Calculated properties

rVV10 gives Ir4SO3Cl4 [P3m1] an electron effective mass of 0.73 electron masses.

DFT-PBEsol gives Lu2C3N6 [C2/m] an electron effective mass of 0.76 electron masses.

TASK gives MgZrRhAl [F-43m] an electron effective mass of 0.90 electron masses.

DFT-HSE06 gives Pb3CdSTe3 [R3m] (remark: doubtful) an electron effective mass of 0.21 electron masses.

TASK gives MgInAlTe4 [I-4] an electron effective mass of 0.46 electron masses.

rVV10 predicts that Pb2Sn3HgS6 [Cm] has an electron effective mass of 0.23 electron masses.

r2SCAN+D3(BJ) gives CaMgSe2 [C2/m] an electron effective mass of 0.26 electron masses.

DFT-r2SCAN predicts that ScYN2 [P-3m1] has an electron effective mass of 0.22 electron masses.

r2SCAN+SOC predicts that Lu3ScC2F4 [Cm] (remark: doubtful) has an electron effective mass of 0.56 electron masses.

r2SCAN+D3(BJ)-ATM predicts that Cs2SI2Cl2Br2 [Fmmm] (remark: doubtful) has an electron effective mass of 0.23 electron masses.

OFR2 predicts that AuBC4N4 [P-43m] (remark: doubtful) has an electron effective mass of 2.35 electron masses.

DFT-r2SCAN gives LiScC [F-43m] an electron effective mass of 0.83 electron masses.